Calculated properties

Within DFT-HSE06, a Si dangling bond (backed by two Si and one Ge, a model of the Pb1 centre) near the interface of SiO$_{2}$ on Si$_{0.75}$Ge$_{0.25}$(001) pseudomorphic to Si (1.0 Å into the Si0.75Ge0.25 from interface 1, total charge 0, reaction: Si• + HF → Si-F + H) (remark: one path at one site in one model; an end point may not be fully relaxed; the path dips below its start; not checked against measurements) is found to have an initial-state energy relative to the isolated neutral dangling bond and gas-phase HF of -0.06 eV. A Si dangling bond (backed by three Si, a centre of the Pb family) near the interface of Si$_{4}$O$_{5}$N$_{2}$/Si(001) (0.9 Å into the Si from interface 1, total charge 0, reaction: Si• + HF → Si-F + H) was studied in DFT-HSE06 (remark: one path at one site in one model; the released atom ends up bonded, not free; an end point may not be fully relaxed; the path dips below its start; not checked against measurements), where its initial-state energy relative to the isolated neutral dangling bond and gas-phase HF equals 0.71 eV. Within r2SCAN+rVV10, Si dangling bond back-bonded to two Si and one O near the HfO$_{2}$/Si(001) interface (0.4 Å into the Si from interface 1, the upper (001) face of Si against HfO2, total charge 0, reaction: Si• + HF → Si-F + H) (remark: one path at one site in one model; the released atom ends up bonded, not free; an end point may not be fully relaxed; the reactants have a lower arrangement; not checked against measurements) is found to have an initial-state energy relative to the isolated neutral dangling bond and gas-phase HF of -0.23 eV. a Si dangling bond (backed by two O and one Ge) near the interface of SiO2 on Ge(001) (1.1 Å into the amorphous SiO2 from interface 2, total charge 0, reaction: Si• + HF → Si-F + H) was studied in HISS (remark: one path at one site in one model; the released atom ends up bonded, not free; not checked against measurements), where its initial-state energy relative to the isolated neutral dangling bond and gas-phase HF equals -0.18 eV, its transition-state energy relative to the isolated neutral dangling bond and gas-phase HF equals 0.11 eV and its reaction energy from isolated reactants to isolated products equals -0.65 eV. Si dangling bond back-bonded to one Ge, one O and one Si near the interface of HfO$_{2}$/SiO$_{2}$ on Si$_{0.75}$Ge$_{0.25}$(001) pseudomorphically strained to Si (0.6 Å into the Si0.75Ge0.25 from interface 1, the upper (001) face of Si0.75Ge0.25 against SiO2, total charge 0, reaction: Si• + HF → Si-F + H) was studied in DFT-HSE06 (remark: one path at one site in one model; the released atom ends up bonded, not free; an end point may not be fully relaxed; the reactants have a lower arrangement; not checked against measurements), where its initial-state energy relative to the isolated neutral dangling bond and gas-phase HF equals -0.02 eV. Within DFT-r2SCAN, a Si dangling bond (backed by two C and one N) near the interface of nitrided SiO2 on 4H-SiC(11-20) (0.6 Å into the 4H-SiC from interface 2, total charge 0, reaction: Si• + HF → Si-F + H) (remark: one path at one site in one model; not checked against measurements) is found to have an initial-state energy relative to the isolated neutral dangling bond and gas-phase HF of 0.24 eV, a transition-state energy relative to the isolated neutral dangling bond and gas-phase HF of 0.97 eV, a final-state energy on the reaction path, measured from the unreacted neutral dangling bond and isolated HF of -0.67 eV and a reaction energy from isolated reactants to isolated products of -0.65 eV. Within RPBE, a threefold-coordinated Ga with a dangling bond, bonded to two As and one O, near the interface of Al$_{2}$O$_{3}$ on the Ga-terminated GaAs(001) surface (0.8 Å into the GaAs from interface 1, the upper cation-terminated (001) face of GaAs against Al2O3, total charge 0, reaction: Ga• + HF → Ga-F + H) (remark: one path at one site in one model; the released atom ends up bonded, not free; the start is hardly a minimum; not checked against measurements) is found to have an initial-state energy relative to the isolated neutral dangling bond and gas-phase HF of 0.67 eV. a Si dangling bond (backed by one Ge, one O and one Si) near the interface of HfO2/SiO2 on Si0.5Ge0.5(001) strained to Si (0.7 Å into the Si0.5Ge0.5 from interface 1, the upper (001) face of Si0.5Ge0.5 against SiO2, total charge 0, reaction: Si• + HF → Si-F + H) was studied in DFT-r2SCAN (remark: one path at one site in one model; the released atom ends up bonded, not free; not checked against measurements), where its initial-state energy relative to the isolated neutral dangling bond and gas-phase HF equals -0.21 eV, its transition-state energy relative to the isolated neutral dangling bond and gas-phase HF equals 0.79 eV, its final-state energy on the reaction path, measured from the unreacted neutral dangling bond and isolated HF equals -0.94 eV and its reaction energy from isolated reactants to isolated products equals -0.14 eV. a Si dangling bond (backed by two N and one O) near the interface of Si2N2O on Si(001) (3.5 Å into the amorphous Si2N2O from interface 1, total charge 0, reaction: Si• + HF → Si-F + H) was studied in r2SCAN+rVV10 (remark: one path at one site in one model; the released atom ends up bonded, not free; an end point may not be fully relaxed; not checked against measurements), where its initial-state energy relative to the isolated neutral dangling bond and gas-phase HF equals -0.29 eV, its transition-state energy relative to the isolated neutral dangling bond and gas-phase HF equals 0.62 eV, its final-state energy on the reaction path, measured from the unreacted neutral dangling bond and isolated HF equals -0.90 eV and its reaction energy from isolated reactants to isolated products equals -0.83 eV. Within HISS, a near-interface Ga dangling bond backed by three N, Al$_{2}$SiO$_{5}$ on GaN(0001) (0.9 Å into the GaN from interface 1, the Ga face, (0001), of GaN against Al2SiO5, total charge 0, reaction: Ga• + HF → Ga-F + H) (remark: one path at one site in one model; not checked against measurements) is found to have an initial-state energy relative to the isolated neutral dangling bond and gas-phase HF of 1.23 eV, a transition-state energy relative to the isolated neutral dangling bond and gas-phase HF of 1.40 eV, a final-state energy on the reaction path, measured from the unreacted neutral dangling bond and isolated HF of 0.74 eV and a reaction energy from isolated reactants to isolated products of 0.42 eV. Within RPBE, a Si dangling bond (backed by three Si, a centre of the Pb family) near the interface of SiO$_{2}$/Si(110) (0.7 Å into the Si from interface 2, total charge 0, reaction: Si• + HF → Si-F + H) (remark: one path at one site in one model; the released atom ends up bonded, not free; an end point may not be fully relaxed; the path dips below its start; not checked against measurements) is found to have an initial-state energy relative to the isolated neutral dangling bond and gas-phase HF of 0.88 eV. a Ge dangling bond (backed by two Si and one Ge) near the interface of SiO2 on relaxed Si0.5Ge0.5(001) (0.9 Å into the Si0.5Ge0.5 from interface 1, total charge 0, reaction: Ge• + HF → Ge-F + H) was studied in DFT-HSE06 (remark: one path at one site in one model; the released atom ends up bonded, not free; not checked against measurements), where its initial-state energy relative to the isolated neutral dangling bond and gas-phase HF equals -0.08 eV, its transition-state energy relative to the isolated neutral dangling bond and gas-phase HF equals 1.25 eV and its reaction energy from isolated reactants to isolated products equals 1.10 eV. a near-interface Ge dangling bond backed by three Ge, GeO$_{2}$ on Ge(001) (1.5 Å into the Ge from interface 2, total charge 0, reaction: Ge• + HF → Ge-F + H) was studied in LC-ωPBE (remark: one path at one site in one model; the released atom ends up bonded, not free; the reactants have a lower arrangement; not checked against measurements), where its initial-state energy relative to the isolated neutral dangling bond and gas-phase HF equals 0.10 eV. a Si dangling bond (backed by three N) near the interface of Si3N4 on the polar faces of GaN (5.1 Å into the amorphous Si3N4 from interface 2, the N face, (000-1), of GaN against Si3N4, total charge 0, reaction: Si• + HF → Si-F + H) was studied in r2SCAN+rVV10 (remark: one path at one site in one model; the start was held apart, and is no minimum; the path dips below its start; not checked against measurements), where its initial-state energy relative to the isolated neutral dangling bond and gas-phase HF equals -0.53 eV. Within RPBE, Si dangling bond back-bonded to two Si and one O near the HfSiO$_{4}$/Si(001) interface (0.6 Å into the Si from interface 2, the lower (001) face of Si against HfSiO4, total charge 0, reaction: Si• + HF → Si-F + H) (remark: one path at one site in one model; the released atom ends up bonded, not free; not checked against measurements) is found to have an initial-state energy relative to the isolated neutral dangling bond and gas-phase HF of 0.21 eV, a final-state energy on the reaction path, measured from the unreacted neutral dangling bond and isolated HF of -0.34 eV and a reaction energy from isolated reactants to isolated products of 0.42 eV. Within LC-ωPBE, an As dangling bond (backed by one As, one Ga and one In) near the interface of Al2O3 on As-terminated In0.5Ga0.5As(001) (1.4 Å into the In0.5Ga0.5As from interface 2, the lower As-terminated (001) face of In0.5Ga0.5As against Al2O3, total charge 0, reaction: among the atoms of As• + HF, a step that breaks As-H and forms As-H) (remark: one path at one site in one model; the dangling bond's spin starts on another atom; not checked against measurements) is found to have an initial-state energy relative to the isolated neutral dangling bond and gas-phase HF of -1.70 eV and a reaction energy from isolated reactants to isolated products of 1.87 eV.